First-principles data

Co5Pt2Ni (R3m) / EAM (force field) / Hill shear modulus: 58.51 GPa / Young's modulus E in the Hill approximation: 158.9 GPa / elastic constant C11: 275.4 GPa / elastic constant C12: 146.2 GPa / elastic constant C13: 132.8 GPa / elastic constant C33: 300.0 GPa
Ni5In (#65) / PET-OMat-S (machine-learned potential) / Hill shear modulus: 64.97 GPa / Young's modulus E in the Hill approximation: 172.8 GPa / ν_VRH: 0.330 / isotropic aggregate VP: 5.258 km s⁻¹ / vt (polycrystal): 2.650 km s⁻¹ / Debye temperature (elastic): 384.1 K
Nb4VRu3 (#65) / PET-OMat-S (machine-learned potential) / Hill shear modulus: 76.82 GPa / Young's modulus E in the Hill approximation: 206.3 GPa / Γ-point frequency of the computational cell's topmost phonon branch: 251.6 1/cm / mixing enthalpy with respect to Cmmm V5Ru3 and Cmmm Nb5Ru3: 9.738 meV/atom / ν_VRH: 0.343 / isotropic aggregate VP: 5.837 km s⁻¹
Sr2SeI2 (C2/m) / r2SCAN+D3(BJ) / Hill shear modulus: 9.52 GPa / Young's modulus E in the Hill approximation: 24.24 GPa / ν_VRH: 0.273
TiTaN (P3m1) / PET-OMAD-S (machine-learned potential) / Hill shear modulus: 99.59 GPa / Young's modulus E in the Hill approximation: 259.2 GPa / elastic constant C11: 386.5 GPa / elastic constant C12: 120.8 GPa / elastic constant C13: 144.2 GPa / elastic constant C33: 366.1 GPa
ordered Ta0.8Nb0.2C (#87) / SevenNet-l3i5 (machine-learned potential) / Hill shear modulus: 159.2 GPa / Young's modulus E in the Hill approximation: 409.7 GPa / elastic constant C11: 610.8 GPa / elastic constant C12: 200.6 GPa / elastic constant C13: 151.5 GPa / elastic constant C33: 658.8 GPa
Hf3PtCu2Zn3 (#189) / PET-MAD-S 1.6 (machine-learned potential) (remark: doubtful: it relaxed to a cell whose proportions differ from the given one's by over 8%) / Hill shear modulus: 44.89 GPa / Young's modulus E in the Hill approximation: 121.3 GPa / elastic constant C11: 195.1 GPa / elastic constant C12: 85.23 GPa / elastic constant C13: 127.3 GPa / elastic constant C33: 149.6 GPa
ordered CdSi0.5Ge0.5O3 (#146) / MACE-MPA-0 (machine-learned potential) / Hill shear modulus: 54.60 GPa / Young's modulus E in the Hill approximation: 146.3 GPa / Γ-point frequency of the computational cell's topmost phonon branch: 698.8 1/cm / mixing enthalpy with respect to R-3 CdSiO3 and R-3 CdGeO3: 6.184 meV/atom / ν_VRH: 0.340 / isotropic aggregate VP: 6.016 km s⁻¹
Sc3RuCoAl4 (#174) / MACE-MPA-0 (machine-learned potential) / Hill shear modulus: 59.42 GPa / Young's modulus E in the Hill approximation: 150.6 GPa / elastic constant C11: 192.5 GPa / elastic constant C12: 73.59 GPa / elastic constant C13: 76.58 GPa / elastic constant C33: 142.2 GPa
ordered In0.8Al0.2N (#119) / DFT (PBEsol) / Hill shear modulus: 61.10 GPa / Young's modulus E in the Hill approximation: 161.0 GPa / elastic constant C11: 249.7 GPa / elastic constant C12: 67.25 GPa / elastic constant C13: 124.8 GPa / elastic constant C33: 188.8 GPa
CdSiSbAs (#24) / HSE06 hybrid DFT / Hill shear modulus: 30.37 GPa / Young's modulus E in the Hill approximation: 77.77 GPa / ν_VRH: 0.280 / isotropic aggregate VP: 4.378 km s⁻¹ / vt (polycrystal): 2.419 km s⁻¹ / Debye temperature (elastic): 267.6 K
NaCl-type potassium hydride / CHGNet 0.3.0 (machine-learned potential) / Hill shear modulus: 9.06 GPa / Young's modulus E in the Hill approximation: 24.24 GPa / elastic constant C11: 50.82 GPa / elastic constant C12: 11.72 GPa / elastic constant C44: 5.11 GPa / ν_VRH: 0.337
ordered Ti2In0.5Ga0.5 (#12) / SevenNet-0 (machine-learned potential) (remark: doubtful: it relaxed to a cell whose proportions differ from the given one's by over 8%) / Hill shear modulus: 17.84 GPa / Young's modulus E in the Hill approximation: 50.60 GPa / ν_VRH: 0.418 / isotropic aggregate VP: 4.623 km s⁻¹ / vt (polycrystal): 1.736 km s⁻¹ / Debye temperature (elastic): 225.6 K
CsKMnCl4Br2 (#119) / MACE-MPA-0 (machine-learned potential) / Hill shear modulus: 5.25 GPa / Young's modulus E in the Hill approximation: 13.04 GPa / Γ-point frequency of the computational cell's topmost phonon branch: 317.9 1/cm / mixing enthalpy with respect to I4/mmm K2MnCl4Br2 and I4/mmm Cs2MnCl4Br2: 7.722 meV/atom / ν_VRH: 0.242 / isotropic aggregate VP: 2.241 km s⁻¹
ordered Cd0.25Hg0.75S0.5Te0.5 (#160) / Stillinger-Weber (force field) / Hill shear modulus: 18.26 GPa / Young's modulus E in the Hill approximation: 48.97 GPa / elastic constant C11: 75.44 GPa / elastic constant C12: 39.09 GPa / elastic constant C13: 37.32 GPa / elastic constant C33: 83.98 GPa
TiNiCo6 (#225) / MACE-MPA-0 (machine-learned potential) / Hill shear modulus: 83.33 GPa / Young's modulus E in the Hill approximation: 218.3 GPa / Γ-point frequency of the computational cell's topmost phonon branch: 277.6 1/cm / mixing enthalpy with respect to Pm-3m TiCo3 and Pm-3m NiCo3: 52.05 meV/atom / ν_VRH: 0.310 / isotropic aggregate VP: 5.987 km s⁻¹
MgSc2SnO6 (#164) / DFT (PBEsol) / Hill shear modulus: 45.98 GPa / Young's modulus E in the Hill approximation: 122.7 GPa / elastic constant C11: 225.7 GPa / elastic constant C12: 125.5 GPa / elastic constant C13: 90.05 GPa
SrPt2Ge (#194) / MACE-MPA-0 (machine-learned potential) / Hill shear modulus: 34.66 GPa / Young's modulus E in the Hill approximation: 90.80 GPa / elastic constant C11: 165.3 GPa / elastic constant C12: 85.68 GPa / elastic constant C13: 39.72 GPa / elastic constant C33: 99.43 GPa
Sr4PSbICl (P2/m) / HSE06 hybrid DFT / Hill shear modulus: 13.87 GPa / Young's modulus E in the Hill approximation: 35.37 GPa / ν_VRH: 0.275 / isotropic aggregate VP: 3.408 km s⁻¹ / vt (polycrystal): 1.899 km s⁻¹ / Debye temperature (elastic): 190.8 K
KInH (#166) / DFT (PBEsol) / Hill shear modulus: 12.71 GPa / Young's modulus E in the Hill approximation: 31.41 GPa / elastic constant C11: 44.57 GPa / elastic constant C12: 12.01 GPa / elastic constant C13: 8.36 GPa / elastic constant C33: 33.75 GPa
La2Co5IrRh4 (C2/m) / MACE-MPA-0 (machine-learned potential) / Hill shear modulus: 51.45 GPa / Young's modulus E in the Hill approximation: 137.8 GPa / Γ-point frequency of the computational cell's topmost phonon branch: 236.8 1/cm / mixing enthalpy with respect to P6/mmm LaIr3Rh2 and P6/mmm LaCo3Rh2: -6.550 meV/atom / ν_VRH: 0.340 / isotropic aggregate VP: 4.607 km s⁻¹
Ta2Mo5 (#139) / PET-MAD-S 1.6 (machine-learned potential) / Hill shear modulus: 95.49 GPa / Young's modulus E in the Hill approximation: 243.1 GPa / elastic constant C11: 322.8 GPa / elastic constant C12: 105.9 GPa / elastic constant C13: 108.9 GPa / elastic constant C33: 313.3 GPa
Cs2CuAuCl2Br4 (#139) / PET-MAD-S 1.6+D3(BJ) (machine-learned potential) / Hill shear modulus: 10.35 GPa / Young's modulus E in the Hill approximation: 26.15 GPa / elastic constant C11: 35.94 GPa / elastic constant C12: 17.01 GPa / elastic constant C13: 7.16 GPa / elastic constant C33: 33.24 GPa
Mg2Pd3Pb (#12) / PET-OMAD-S (machine-learned potential) / Hill shear modulus: 25.45 GPa / Young's modulus E in the Hill approximation: 70.45 GPa / ν_VRH: 0.384 / isotropic aggregate VP: 3.780 km s⁻¹ / vt (polycrystal): 1.639 km s⁻¹ / Debye temperature (elastic): 215.2 K
Bi2SSe2 (#8) / r2SCAN+D3(BJ) / Hill shear modulus: 20.73 GPa / Young's modulus E in the Hill approximation: 51.70 GPa / ν_VRH: 0.247
In4AlN3P2 (#160) / PET-OMat-S (machine-learned potential) / Hill shear modulus: 31.86 GPa / Young's modulus E in the Hill approximation: 85.24 GPa / elastic constant C11: 119.7 GPa / elastic constant C12: 68.42 GPa / elastic constant C13: 58.61 GPa / elastic constant C33: 187.9 GPa
ordered MgTe0.75S0.25 (#38) / HSE06 hybrid DFT (remark: doubtful: the cell is unstable against strain in DFT) / Hill shear modulus: 7.38 GPa / Young's modulus E in the Hill approximation: 20.75 GPa / ν_VRH: 0.406 / isotropic aggregate VP: 3.731 km s⁻¹ / vt (polycrystal): 1.486 km s⁻¹ / Debye temperature (elastic): 158.2 K
Cu8Li3Zn3 (#12) / PET-MAD-S 1.6 (machine-learned potential) / Hill shear modulus: 46.43 GPa / Young's modulus E in the Hill approximation: 119.9 GPa / Γ-point frequency of the computational cell's topmost phonon branch: 460.3 1/cm / mixing enthalpy with respect to Immm Cu4Zn3 and Immm Cu4Li3: -52.80 meV/atom / ν_VRH: 0.291 / isotropic aggregate VP: 4.696 km s⁻¹
CuAg3Cd2Ge2Se4Te4 (#1) / PET-MAD-S 1.6+D3(BJ) (machine-learned potential) / Hill shear modulus: 14.23 GPa / Young's modulus E in the Hill approximation: 38.78 GPa / Γ-point frequency of the computational cell's topmost phonon branch: 255.9 1/cm / mixing enthalpy with respect to C2 Ag2CdGeSe2Te2 and C2 Cu2CdGeSe2Te2: 3.023 meV/atom / ν_VRH: 0.362 / isotropic aggregate VP: 3.332 km s⁻¹
ordered InP0.2As0.4Sb0.4 (#119) / DFT (PBEsol) / Hill shear modulus: 23.74 GPa / Young's modulus E in the Hill approximation: 61.79 GPa / elastic constant C11: 88.64 GPa / elastic constant C12: 27.36 GPa / elastic constant C13: 41.42 GPa / elastic constant C33: 69.88 GPa
VMo2B2 (#127) / PET-OMAD-S (machine-learned potential) / Hill shear modulus: 180.5 GPa / Young's modulus E in the Hill approximation: 444.8 GPa / elastic constant C11: 511.0 GPa / elastic constant C12: 151.6 GPa / elastic constant C13: 165.2 GPa / elastic constant C33: 502.1 GPa
Rb2InBiI6 (R3) / MACE-MPA-0 (machine-learned potential) / Hill shear modulus: 3.82 GPa / Young's modulus E in the Hill approximation: 10.35 GPa / Γ-point frequency of the computational cell's topmost phonon branch: 105.4 1/cm / ν_VRH: 0.355 / isotropic aggregate VP: 2.035 km s⁻¹ / vt (polycrystal): 0.965 km s⁻¹